[optB88-vdW//rev-vdW-DF2] AlH3(N(CH3)3) adsorbed on Al-terminated γ-TiAl(110) precovered with 17.5 Al per nm², simulation cell of 1.37 nm² in the surface plane (remark: the same calculation in rev-vdW-DF2 missed its lab check on clean surfaces): surface binding energy of the adsorbate, Eb (negative if bound) = -1.29 eV, shift in adsorption energy vs. the clean surface (positive if weaker) = 0.53 eV
[optB88-vdW//rev-vdW-DF2] Si2H6 adsorbed on the Mo(321) surface with 1.8 preadsorbed acetylacetonate ligands per nm², 1.67 nm² cell, acac: acetylacetonate (remark: the same calculation in rev-vdW-DF2 missed its lab check on clean surfaces; an adsorbed state may be short-lived; only a state on top of the layer, and a chemisorbed one may have been missed; it may split as it lands; the layer has a lower arrangement that the search missed): surface binding energy of the adsorbate, Eb (negative if bound) = -0.53 eV
[r2SCAN+rVV10] ZnEt2 adsorbed on chlorinated α-Al2O3(0001), with 5.1 terminal Cl and 5.1 bridging OH per nm², molecular adsorption, coverage 0.73 nm⁻² (remark: not checked against measurements): adsorption energy, negative when adsorption is favourable = -0.34 eV
[r2SCAN+rVV10//rev-vdW-DF2] CH3CH2CH3(ads) on Rh(100) (remark: the same calculation in rev-vdW-DF2 missed its lab check): surface binding energy of the adsorbate, Eb (negative if bound) = -0.59 eV, formation energy (reference species: CH4(g), H2(g)) = 0.92 eV
[optB88-vdW//rev-vdW-DF2] CH3 adsorbed on Si-terminated PtSi(011) (axes b < a < c) precovered with 15.8 Si per nm², 1.58 nm² cell (remark: the same calculation in rev-vdW-DF2 missed its lab check on clean surfaces; the surface itself rearranges; the layer rearranges into a lower form than its reference; the search may have missed a lower arrangement of the layer): surface binding energy of the adsorbate, Eb (negative if bound) = -3.07 eV, shift in adsorption energy vs. the clean surface (positive if weaker) = -0.08 eV
[r2SCAN+rVV10//rev-vdW-DF2] Si2Cl6 adsorbed on Si-terminated NiSi2(111) precovered with 15.6 Ni per nm², 1.15 nm² cell (remark: the same calculation in rev-vdW-DF2 missed its lab check on clean surfaces): surface binding energy of the adsorbate, Eb (negative if bound) = -1.31 eV
[r2SCAN+rVV10] HCOOH on Si0.5Ge0.5(100) with Si–OH and Ge–H on every dimer, arranged on alternate sides of the row, molecular adsorption, coverage 0.82 nm⁻² (remark: not checked against measurements; one random arrangement of the alloy): adsorption energy, negative when adsorption is favourable = -0.82 eV
[rev-vdW-DF2//r2SCAN+rVV10] BCl3 adsorbed on Si(111), with one OH on each top Si atom, coverage 0.87 per nm², intact (remark: not checked against measurements; an idealized termination; a bond of the surface opens): adsorption energy, negative when adsorption is favourable = -1.01 eV